Computed values

Within BEEF-vdW on rescaled rev-vdW-DF2 geometries, Ni substituting for one Al atom at a depth of 5.4 Å in Al-terminated Al3Ti(110) (remark: the same calculation in rev-vdW-DF2 missed its lab check on pure metals) is found to have a ΔE_subst with ferromagnetic Ni(s) as source and Al(s) as sink of 0.45 eV. Within r2SCAN+rVV10, a shorted VN/KNbO3/VN ferroelectric capacitor (tetragonal P4mm film, all layers (001)-oriented) (17 cation planes thick, ending in NbO2, rock-salt VN strained to fit the film, abrupt single-domain model, planes counted from the interface that the polarization points away from) (remark: not checked against measurements) is found to have a plane-resolved DOS at E = E_F in cation plane no. 7 of 0.17 per eV per cation, a plane-resolved DOS at E = E_F in cation plane no. 8 of 0.0026 per eV per cation, a plane-resolved DOS at E = E_F in cation plane no. 9 of 0.18 per eV per cation, a plane-resolved DOS at E = E_F in cation plane no. 10 of 0.0031 per eV per cation, a plane-resolved DOS at E = E_F in cation plane no. 11 of 0.24 per eV per cation and a plane-resolved DOS at E = E_F in cation plane no. 12 of 0.0040 per eV per cation.